Q: What does r²SCAN give for Bi_S (site 4 of 4) in WVS2Se2 in P1 (1 in 8) (remark: doubtful: the cells may differ in a second way, such as a distortion that only some of them made, so their differences needn't come from the stated change)?
A: The density of states within about 0.4 eV of the Fermi energy is 0.489 states/eV per atom.

Q: What does r²SCAN give for Pb_Mo in W4Mo in I4/m (1 in 5)?
A: The density of states within about 0.4 eV of the Fermi energy is 0.441 states/eV per atom.

Task: estimate the HSE06 result for neutral Vac_Ta in TaMo2 in P-3m1 (36-atom cell).
Answer: density of states within about 0.4 eV of the Fermi energy 0.496 states/eV per atom

Task: estimate the GGA-PBEsol result for neutral Vac_N (next to 1 Hf, 2 Ti and 3 Zr) in HfZr2TiN4 in C2/m (32-atom cell).
Answer: density of states within about 0.4 eV of the Fermi energy 0.371 states/eV per atom

Q: What does r2SCAN+SOC give for Y_Sc (site 1 of 4) in Sc9ZrIn2 in P4/mmm (1 in 18)?
A: The density of states within about 0.4 eV of the Fermi energy is 1.304 states/eV per atom.

Task: estimate the SCAN+rVV10 result for CaC6 in P63/mmc.
Answer: density of states within about 0.4 eV of the Fermi energy 0.204 states/eV per atom

Q: What does r²SCAN give for neutral Au_Cu in Au6Cu2Ga in C2/m (36-atom cell)?
A: The density of states within about 0.4 eV of the Fermi energy is 0.280 states/eV per atom.

Q: What does r²SCAN give for neutral Ti_Au in Ti3AuN2 in P63/mmc (48-atom cell)?
A: The density of states within about 0.4 eV of the Fermi energy is 0.560 states/eV per atom.

Q: What does LDA give for Mo6Cr7 in R-3m?
A: The density of states within about 0.4 eV of the Fermi energy is 1.126 states/eV per atom.

Q: What does HSE06 give for Sb_Sn (4-fold site) in Ba2Ag4Sn3Bi in P-4m2 (1 in 12)?
A: The density of states within about 0.4 eV of the Fermi energy is 0.394 states/eV per atom.

Q: What does r²SCAN give for neutral Mo_Cr in Mo4Cr in I4/m (25-atom cell)?
A: The density of states within about 0.4 eV of the Fermi energy is 0.644 states/eV per atom.

Q: What does BEEF-vdW give for LuPd4 in I4/m?
A: The density of states within about 0.4 eV of the Fermi energy is 0.439 states/eV per atom.

Task: estimate the GGA-PBEsol result for MgY2MnB in P4/mmm (remark: doubtful: the average over energy may be far from the value at the Fermi level itself, and can even change the other way).
Answer: density of states within about 0.4 eV of the Fermi energy 0.767 states/eV per atom

Task: estimate the r²SCAN result for a neutral Au-on-Ag antisite in Ba8AuAg3 in R-3m (24-atom cell).
Answer: density of states within about 0.4 eV of the Fermi energy 1.009 states/eV per atom

Task: estimate the HSE06 result for YAu2Al3 in P6/mmm.
Answer: density of states within about 0.4 eV of the Fermi energy 0.221 states/eV per atom

Q: What does r2SCAN+rVV10+SOC give for neutral Al_La in La2CoAl8 in P4/mmm (33-atom cell)?
A: The density of states within about 0.4 eV of the Fermi energy is 0.377 states/eV per atom.

Task: estimate the HSE06 result for neutral Vac_Cu (next to 4 In and 8 Ni) in Ni5Cu3In4 in P2/m (24-atom cell).
Answer: density of states within about 0.4 eV of the Fermi energy 0.379 states/eV per atom

Q: What does LDA give for a neutral Ag-on-Pd antisite (next to 4 Ag, 2 Bi and 6 Pd) in Pd5Ag2Bi in C2/m (32-atom cell)?
A: The density of states within about 0.4 eV of the Fermi energy is 0.461 states/eV per atom.

Task: estimate the GGA-PBEsol result for Fe_Mo (site 2 of 3) in Hf3Nb2Mo3C4 in P3m1 (1 in 12).
Answer: density of states within about 0.4 eV of the Fermi energy 0.693 states/eV per atom, spin polarization P close to the Fermi level -3.36 %, M_tot per cell 2.665 μB and maximum atom-resolved spin moment 1.958 μB

Task: estimate the vdW-DF2 result for Zn_Co in Fe2CoPd9 in P4/mmm (1 in 4).
Answer: density of states within about 0.4 eV of the Fermi energy 1.090 states/eV per atom, spin polarization P close to the Fermi level -48.36 %, M_tot per cell 41.37 μB and maximum atom-resolved spin moment 3.117 μB

Task: estimate the r²SCAN result for V substituting for Ti in Ti3FeAl3Si2 in P-62m (11.1% V) (remark: doubtful: the average over energy may be far from the value at the Fermi level itself, and can even change the other way).
Answer: density of states within about 0.4 eV of the Fermi energy 0.719 states/eV per atom

Task: estimate the HSE06 result for TiMo7 in P2/m.
Answer: density of states within about 0.4 eV of the Fermi energy 0.451 states/eV per atom

Task: estimate the r2SCAN+rVV10 result for neutral Mn_V in TaV2Mn3 in P4/mmm (24-atom cell) (remark: doubtful: the cells may be in different spin or electronic states, so their differences needn't come from the stated change).
Answer: density of states within about 0.4 eV of the Fermi energy 0.544 states/eV per atom, spin polarization P close to the Fermi level -3.34 %, M_tot per cell 7.556 μB and maximum atom-resolved spin moment 3.239 μB

Task: estimate the optB86b-vdW result for MgIrCoAl in F-43m.
Answer: density of states within about 0.4 eV of the Fermi energy 0.737 states/eV per atom